Simulation summary

At the WC level, WNiRh (space group Amm2, No. 38) (superlattice period 1 + 1) (remark: doubtful: it includes the strain energy of another functional's geometry) shows an E_f of -0.16 eV per atom.
At the WC level, LuScCu₂Si₂ (space group P3̄m1, No. 164) (superlattice period 1 + 1) (remark: doubtful: it includes the strain energy of another functional's geometry) shows an E_f of -0.67 eV per atom.
According to DFT (PBEsol), ZrTa₂NiSi₄ (space group Pm, No. 6) has an E_f of -0.50 eV per atom.
According to DFT (r2SCAN), HfPdRuCu (space group P4/mmm, No. 123) (superlattice period 1 + 1) has an E_f of -0.53 eV per atom.